Q: What does GGA-PBE give for Pb incorporated on the In sublattice in a sheet of InGaSSe (on 1 of 9 sublattice sites)?
A: The substitution energy is 1.43 eV.

Task: estimate the DFT-LDA result for Zr incorporated on the In sublattice in ScInAlN3 (No. 156) (on 1 of 4 sublattice sites).
Answer: substitution energy -3.68 eV